crystal, symmetry, system, method, result
tetragonal NaScSe, P4/nmm, -, r2SCAN+rVV10, "spin polarization of the current (negative for minority spin) 0.00 %; Fermi velocity (RMS average) 4.37 10⁵ m/s; ħω_p (minimum over directions) 1.26 eV; bulk resistivity times mean free path, ρ0λ 65.7 10⁻¹⁶ Ω m²; resistivity × electron MFP, best axis 55.0 10⁻¹⁶ Ω m²; resistivity–mean free path product along the least favorable axis 107.8 10⁻¹⁶ Ω m²"
orthorhombic BaGa₂Al₂Se₇, Pmn2₁, temperature: 300, r²SCAN, lattice contribution to the c-axis thermal conductivity at 300 K from Boltzmann transport theory at the r2SCAN level 0.95 W/(m·K)